monoclinic zirconia [P2₁/c], Nb-Sr pair (Nb_Zr–Sr_Zr), charge 0, spin 1/2, about C1 symmetry, nucleus: Zr with 7 O at 1.98 to 2.49 Å, 2.1 Å from the atom with the most spin
functional: PBEsol on HSE06 geometries
remark: this charge is never the stable one; the isotropic part is numerically unsure by about 3 MHz; the isotropic part lacks core polarization
⁹¹Zr Fermi contact term A_iso: 10.1 MHz